[DFT-PBEsol] In2PSb (Cm), (010) surface, 10.9 Å film: specific surface energy = 0.49 J/m²
[DFT-PBEsol] Sc3Co2Si4 (C2/m, No. 12), (010)-oriented surface, 3.9 Å thick: specific surface energy = 1.95 J/m²
[HISS] AuCu4 (I4/m, No. 87), (110)-oriented surface, 16.5 Å thick (remark: doubtful: it includes the strain energy of another functional's geometry): specific surface energy = 1.42 J/m²; vs measured: Cu0.8Au0.2 (alloy): mean surface energy = 1.16 J/m² (1123 K)
[r2SCAN+rVV10] Ba2Cu2HfS5 (C2/m, No. 12), (010)-oriented surface, 7.8 Å thick: specific surface energy = 0.69 J/m²
[HSE12s] Cu2InSe2S (Cc, No. 9), (010)-oriented surface, 5.9 Å thick (remark: doubtful: it includes the strain energy of another functional's geometry): specific surface energy = 0.50 J/m²
[DFT-r2SCAN] Fe3CoNi (R3m, No. 160), (11-20)-oriented surface, 4.9 Å thick (remark: not the ground state; doubtful: it includes the strain energy of another functional's geometry): specific surface energy = 2.27 J/m²
[PET-OMat-S (machine-learned potential)] Pb2SSe (I41/amd), (001) surface, 9.0 Å film: specific surface energy = 0.22 J/m²
[DFT-HSE06] SrH4N2 (I41/amd, No. 141), (001)-oriented surface, 13.6 Å thick: specific surface energy = 0.36 J/m²
[DFT-HSE06] RuCo2CuAl4 (I4/mmm, No. 139), (100)-oriented surface, 5.9 Å thick (remark: doubtful: it includes the strain energy of another functional's geometry): specific surface energy = 1.77 J/m²
[DFT-r2SCAN] Ru5Pt4 (I4/mmm, No. 139), (001)-oriented surface, 7.6 Å thick: specific surface energy = 2.75 J/m²
[DFT-HSE06] cubic TiAl3, (111)-oriented surface, 9.1 Å thick (remark: doubtful: it includes the strain energy of another functional's geometry): specific surface energy = 1.01 J/m²
[MS-B86bl] InAu2Sb (P4/mmm, No. 123), (110)-oriented surface, 5.6 Å thick (remark: doubtful: it includes the strain energy of another functional's geometry): specific surface energy = 0.39 J/m²